Calculations on a (1 1 0) slab of tetragonal Ta5W in P4/mmm (4.6 Å film) with HSE06 (remark: doubtful) yield a density of states within about 0.2 eV of the Fermi energy of 0.984 states/eV per atom.
With HSE06, we obtain for a sheet of In4S5Br (far pair) (remark: doubtful: it includes the strain energy of another functional's geometry) a pairwise interaction energy ΔE_int (positive = repulsive) of -0.162 eV.
Calculations on monoclinic Pt7Sn3 in C2/m with HSE06 yield a density of states within about 0.2 eV of the Fermi energy of 0.190 states/eV per atom.
With HSE06, we obtain for tetragonal Sc2BiO in P4/nmm a density of states within about 0.2 eV of the Fermi energy of 0.354 states/eV per atom.
Calculations on a (1 1 0) slab of tetragonal Sc5Cu4Al in P4/mmm (9.1 Å film) with r²SCAN yield a density of states within about 0.2 eV of the Fermi energy of 0.841 states/eV per atom.
Calculations on a neutral germanium-on-tantalum antisite defect (6-fold site) in monoclinic Ti3Ta3Ge4 in C2 (30-atom cell) with LDA yield a density of states within about 0.4 eV of the Fermi energy of 0.487 states/eV per atom.
With r²SCAN+D3(BJ)+SOC, we obtain for a (11-20) slab of trigonal SnGe3C2 in P3m1 (3.6 Å film) an ionization energy of 4.86 eV.
With r²SCAN, we obtain for a substitutional lead impurity at the aluminum site in trigonal Co2Al2Si in P-3m1 (1 in 12) a ΔE_sub of 2.14 eV.
Calculations on tetragonal Ba3GaO5 in I4/mcm with r²SCAN+D3(BJ) yield a density of states within about 0.4 eV of the Fermi energy of 1.020 states/eV per atom.
Calculations on orthorhombic MoSeTe in Imm2 with rVV10 yield a me* of 0.62 m_e.
With r²SCAN+SOC, we obtain for a (0001) slab of trigonal Nb2W3Mo4 in P-3m1 (16.6 Å film) a γ_surf of 3.55 J m⁻².
Calculations on a neutral strontium monovacancy in monoclinic Sr2IrGaO6 in C2/m (30-atom cell, from the pure elements) with MACE-MPA-0 (machine-learned potential) yield a ΔEf of 6.60 eV.